Task: estimate the evGW0@r2SCAN result for monoclinic MoMnF₅ [C2/c].
Answer: calculated band gap 5.20 eV

Q: What does r2SCAN+rVV10 give for tetragonal Zn₇CuO₈ [P4/mmm] (+2% (110) biaxial strain)?
A: The calculated band gap is 0.00 eV.

Task: estimate the r2SCANh result for rhombohedral GeI₃ [R-3].
Answer: calculated band gap 2.85 eV

Task: estimate the HSE06@PBE result for orthorhombic AgInTeS [I2₁2₁2₁] (+2% [100] uniaxial strain, lateral dimensions fixed).
Answer: calculated band gap 1.03 eV

As measured, SnO (P4/nmm) has a band gap of 0.7 eV (indirect, approximate).
Q: What does LDA (VWN) give for orthorhombic SnO [Pmn2₁]?
A: The calculated band gap is 1.35 eV.

As measured, unstrained Nb2O5 (amorphous) has a band gap of 3.4 eV.
Q: What does LAK give for R-Nb2O5 [C2/m] (+1% biaxial strain in the (010) plane)?
A: The calculated band gap is 3.02 eV.

Q: What does HSEsol give for tetragonal Ga₂CS [I-42d]?
A: The calculated band gap is 2.40 eV.

Q: What does DFT-HSE06 give for CuSe [C2/m]?
A: The calculated band gap is 0.00 eV.

Q: What does DFT-HSE06 give for Mn5Si2Al [I4/mmm] (remark: doubtful: it relaxed to a cell whose proportions differ from the given one's by over 8%)?
A: The calculated band gap is 0.00 eV.

Q: What does DFT-HSE06 give for tetragonal Cs₂TaOBr₅ [I4mm] (3 GPa)?
A: The calculated band gap is 2.84 eV.

Q: What does PBEsol+DMFT give for cubic Co₇Sn [Fm-3m] (+1.6% strain applied along the [110] axis)?
A: The calculated band gap is 0.00 eV.

Q: What does HISS give for tetragonal YNiSi [I4₁md]?
A: The calculated band gap is 0.00 eV.

Task: estimate the DFT-PBEsol result for rhombohedral K₅H₄Br [R-3m].
Answer: calculated band gap 3.42 eV

Q: What does DFT-PBEsol give for ZnCdSe4 [P21/c] (+4.5% shear strain between [001] and [010])?
A: The calculated band gap is 0.56 eV.

Task: estimate the DFT-HSE06 result for tetragonal Ag₅HCl₄ [I4/mmm] (keeping the Na₅HCl₄ lattice).
Answer: calculated band gap 1.69 eV

Experimentally, unstrained ZnS (phase not stated) has a band gap of 3.7 eV (298 K).
Task: estimate the GW (G₀W₀@r2SCAN) result for trigonal ZnS [P3m1] (under biaxial strain of +2% in the (10-10) plane, other dimensions fixed).
Answer: calculated band gap 3.35 eV